Simulation summary

According to r2SCAN+rVV10, SiMe4 adsorbed on bare Ti(0001) (undissociated, 0.84 molecules/nm²) (remark: the slab's magnetism is unchecked; the slab's magnetism is probably much exaggerated) has an adsorbate-induced work function change of -0.53 eV and an adsorbate spin magnetic moment from Hirshfeld partitioning (absolute value) of 0.39 μB.
At the transition-state theory on optB88-vdW//r2SCAN+rVV10 level, tricarbonyl(2,3-dimethylbutadiene)ruthenium adsorbed on a full inhibitor layer of bis(dimethylamino)dimethylsilane (bound by SiMe2(NMe2)2 + H* → SiC4H12N* + C2H7N; 2.1 per nm²), less one molecule per cell, on a-SiO₂ with a surface OH coverage of 4.1 per nm² (A = 1.45 nm² per cell) (remark: not checked against measurements; one patch of a glass that a learned potential made; the reference layer relaxed to a lower form; the slab has a lower form; with estimated vibrations) shows a log10 k_des (k_des in s⁻¹) for desorption of the intact molecule at 150 °C of 9.0, a log10 k_des (k_des in s⁻¹) for desorption of the intact molecule at 250 °C of 10.8 and a log10 k_des (k_des in s⁻¹) for desorption of the intact molecule at 350 °C of 12.0.
At the ωB97M-V without VV10//ωB97X-D3(BJ) level, gaseous Zn(iPr)2 (name: diisopropylzinc) (remark: not checked against measurements) shows an isotropic static electronic polarizability of 15.5 Å^3.
At the PBEsol level, phosphorus-site tellurium in zinc-blende InP (defect charge of +1) shows a shortest Te–In distance around Te (×4) of 2.85 Å and a harmonic tellurium–indium stretch constant for the 4 closest indium atoms of 3.9 eV/Å².
According to ωB97M-V/SMD//B3LYP-D4 with no outer waters, [Au(NH₃)(H₂O)₃]3+ in water (S = 0 state in square-planar geometry) has an energy of the highest occupied molecular orbital of -13.829 eV, a lowest virtual orbital energy ε_L (possibly a diffuse state) of -2.822 eV, a continuum solvation energy of -2116.1 kJ/mol and an electric dipole moment μ (centre-of-mass origin) of 2.79 D.
At the r2SCAN+rVV10 level, Ge-doped polar orthorhombic Hf₀.₅Zr₀.₅O₂ (Pca2₁) with Ge on 6.25% of cation sites (biaxially strained (+2%) (001) film, single Hf₁₅Zr₁₅Ge₂O₆₄ SQS, coherent polarization reversal by exchange of the polar and nonpolar spacer layers) shows an anion switching displacement relative to the cations (mean) of 0.409 Å and a Z* of an anion averaged over its travel of -1.84 e.
According to DD-PBE0, Cl_O in amorphous In-Ga-Zn-O (In:Ga:Zn = 5:1:6) (on O site, pre-defect bond distances to Ga/In/In = 1.82/2.13/2.19 Å, E_C − E_F = 0, w.r.t. ½Cl₂ and ½O₂) (remark: a learned potential made the glass; not checked against measurements; one site in one model) has an energy of formation for charge state +1 of 1.71 eV and an energy of formation for charge state -1 of 4.11 eV.
According to r2SCAN+rVV10, perovskite SrTiO3 with 1 Hf for Ti in 4 formula units ((001) film at +2% biaxial strain, space group P1, pseudocubic axes a ≤ b) (remark: not checked against measurements; for one orientation of the dopants; omits the quantum motion that keeps real SrTiO3 non-polar; includes local shifts around the defects) has a mean Ti polar displacement along the a axis of 0.108 Å, a mean Ti polar displacement along the b axis of 0.107 Å and a polar displacement parallel to c averaged over titanium sites of 0.038 Å.
At the rev-vdW-DF2 level, the reaction Ni(CH3NC(CH3)NCH2)(Me-amd)* → Ni(Me-amd)* + CH3NC(CH3)NCH2* on Al/Ni-terminated NiAl(110) (Me-amd: N,N'-dimethylacetamidinate) shows a breaking Ni-N bond distance at the TS of 2.39 Å, an imaginary frequency of the transition state (magnitude, rigid slab) of 127 cm⁻¹, a net Bader charge on the adsorbate in the activated complex of -2.03 e and a zero-point energy correction to the forward activation energy of -0.05 eV.
According to ωB97M-V//ωB97X-D3(BJ), gaseous MnCl(CO) (name: carbonylchloromanganese) (remark: spin-contaminated; the ion may have a lower form) has a Mn 3d AO contribution to the excess-electron MO (optimized anion) of 38 %, a C 2p AO contribution to the excess-electron MO (optimized anion) of 34 %, an O 2p AO contribution to the excess-electron MO (optimized anion) of 21 %, a proportion of the added electron's orbital lying outside the occupied shells of the free atoms at the optimized anion geometry of 6 % and an RMS radius of the excess-electron orbital in the relaxed anion of 1.6 Å.
At the transition-state theory on optB88-vdW//r2SCAN+rVV10 level, the reaction [C4H10O3Si]H* + MoO2Cl2 → [C4H10O3Si]MoO2Cl* + HCl at a full inhibitor layer of butyltrihydroxysilane (bound by Si(nBu)(OH)3 + OH* → SiC4H11O3* + H2O; 3.6 per nm²), less one molecule per cell, on a-Al₂O₃ with a surface OH coverage of 7.2 per nm² (lateral cell area 1.11 nm², under 10 Pa of gas) (remark: not checked against measurements; an unconfirmed saddle; one patch of a glass that a learned potential made; the reference layer relaxed to a lower form; the separated products may be too high; the slab has a lower form; with estimated vibrations) shows a log₁₀ of the net reaction rate per surface site (s⁻¹) at 250 °C, side reactions ignored of -1.6, a log₁₀ of the net reaction rate per surface site (s⁻¹) at 400 °C, side reactions ignored of -1.3 and a log₁₀ of the net reaction rate per surface site (s⁻¹) at 550 °C, side reactions ignored of -1.1.
At the HSE06 level, an interstitial zinc atom in c-Si (total spin moment of 0 μB in the +2 charge state and 1 μB in the +1 charge state) (remark: such values missed their lab check) shows a spectral width of the emission at T = 0 K (e⁻ capture, initial q = +2) of 0.04 eV and a full width at half maximum of the emission band at 0 K for hole capture at charge +1 of 0.05 eV.
According to r2SCAN-D4//ωB97X-D3(BJ), the gas-phase oxidative addition Ru(dmbd)(CO)2 + Si2H6 → Ru(SiH3)2(dmbd)(CO)2 (dmbd: 2,3-dimethylbutadiene) (remark: the same calculation in ωB97M-V missed its lab check on transition metals' reaction enthalpies; the bond is only partly broken in the product) has a molar reaction enthalpy Δ_rH at T = 298 K of -133.6 kJ/mol.
According to RPBE + transition-state theory with r2SCAN vibrations, a native iridium interstitial in IrAl₃ in P6₃/mmc (remark: the same calculation in r2SCAN missed its lab check on diffusion in compounds; a lower path may exist; may depend on the cell's size; may not be converged with the cell's size; the crystal distorts easily, so it may depend on the cell; an unusually large prefactor, for which the harmonic approximation is untested) has a log₁₀ of the defect's own diffusivity parallel to c (cm²/s, not multiplied by defect concentration) at 300 °C of -18.2.
According to rev-vdW-DF2, N₂/β-Mo₂N(001) (mixed Mo/N termination) (remark: this method missed its lab check on binding energies) has a harmonic ΔG_ads at 200 °C, 10 Pa of -0.22 eV, a harmonic ΔG_ads at 300 °C, 10 Pa of 0.03 eV and a harmonic ΔG_ads at 400 °C, 10 Pa of 0.29 eV.
According to BEEF-vdW on rescaled rev-vdW-DF2 geometries, Ti in place of one Si atom 4.5 Å below the Si-terminated hexagonal MoSi2(10-11) surface (remark: the same calculation in rev-vdW-DF2 missed its lab check on pure metals) has an E_f(Ti_Si) with respect to solid Ti and Si of 0.56 eV.